Simulation summary

formula & symmetry & system & theory & largest atomic magnetic moment from PBEsol+U+V [Bohr magnetons] \\
\hline
Cu2ZnMnIn2O6 & Pm, no. 6 & element: Mn & PBEsol+U+V (U and V by linear response) & 4.02 \\
Fe21Ti9O40 & P1 & element: Fe & PBEsol+U+V (U and V by linear response) & 3.91 \\